Calculated properties

We ran r²SCAN+rVV10 on orthorhombic TlLuMnSe$_3$ (No. 63) and found that its calculated band gap is 1.8 eV.
When triclinic C$_{13}$H$_{15}$ClO (No. 2) is calculated with HSE06, the calculated band gap is 3.5 eV.